formula, symmetry, method, hole mass (harmonic mean over directions) [m_e]
IrKS₂, "P-3m1, #164", r²SCAN+D3(BJ), 0.942